Calculated properties

## monoclinic zirconia, Zr-site Cu, net spin moment: 2 μB for charge +1, 1 μB for charge 0
HISS results
remark: the same atoms are lower as another defect; such values missed their lab check
vertical emission energy if radiative (electron capture at charge +1): 3.95 eV

## wurtzite GaN [P63mc], Ca on Ga's site next to Mn on Ga's site, net spin 2 μB at charge +1 and 3 μB at charge 0
DD-r2SCAN results
remark: such values missed their lab check
vertical emission energy if radiative (electron capture at charge +1): 1.93 eV
vertical photoionization energy (electron release from charge 0): 3.32 eV
vertical emission energy if radiative (hole capture at charge 0): 0.37 eV
vertical photoionization energy (hole release from charge +1): 1.76 eV

## w-aluminum nitride, Al-site Tc, overall spin moment 0 μB when the defect charge is 0, 1 μB when it is -1, metastable arrangement when it is -1
DD-r2SCAN results
remark: a lower electronic state was found; such values missed their lab check
vertical emission energy if radiative (electron capture at charge 0): 1.12 eV
vertical photoionization energy (electron release from charge -1): 2.79 eV
vertical emission energy if radiative (hole capture at charge -1): 3.86 eV
vertical photoionization energy (hole release from charge 0): 5.52 eV

## monoclinic HfO2 [P21/c], C on O's site next to Sn on Hf's site, on the O site with 3 Hf neighbours at a mean 2.08 Å, net spin 0 μB at charge +2 and 1 μB at charge +1, in a metastable form at charge +2
HSE06 hybrid DFT results
remark: a lower electronic state was found; one charge is never the lowest (negative U); such energies were too low in their lab check
vertical emission energy if radiative (electron capture at charge +2): 2.06 eV
vertical photoionization energy (electron release from charge +1): 4.68 eV

## zinc-blende gallium arsenide, Ga-site Ta, net spin moment: 1 μB for charge +1, 2 μB for charge 0
DD-r2SCAN results
remark: such values missed their lab check
vertical emission energy if radiative (electron capture at charge +1): 0.74 eV
vertical photoionization energy (electron release from charge 0): 0.93 eV
vertical emission energy if radiative (hole capture at charge 0): 0.42 eV
vertical photoionization energy (hole release from charge +1): 0.61 eV

## diamond cubic silicon, interstitial Ni neighboring N at a substitutional site, overall spin moment 0 μB when the defect charge is +1, 1 μB when it is 0, metastable arrangement when it is 0
DD-r2SCAN results
remark: such values missed their lab check
vertical emission energy if radiative (electron capture at charge +1): 0.58 eV
vertical photoionization energy (electron release from charge 0): 1.05 eV
vertical emission energy if radiative (hole capture at charge 0): 0.10 eV
vertical photoionization energy (hole release from charge +1): 0.57 eV

## rutile titanium dioxide [P4<sub>2</sub>/mnm], Ti-site Rh, magnetic moment 2 μB in charge state +1 and 1 μB in charge state 0, metastable configuration in charge states +1 and 0
HISS results
remark: depends on the cell's size; such values missed their lab check
vertical emission energy if radiative (electron capture at charge +1): 2.32 eV
vertical photoionization energy (electron release from charge 0): 3.97 eV

## α-quartz silica [P3<sub>2</sub>21], O-site vacancy neighboring Si-site Ge, overall spin moment 1 μB when the defect charge is +1, 0 μB when it is 0, metastable arrangement when it is 0
HSE06 hybrid DFT results
remark: one charge is never the lowest (negative U); such energies were too low in their lab check
vertical emission energy if radiative (electron capture at charge +1): 2.80 eV
vertical photoionization energy (electron release from charge 0): 5.80 eV
vertical emission energy if radiative (hole capture at charge 0): 2.02 eV
vertical photoionization energy (hole release from charge +1): 5.02 eV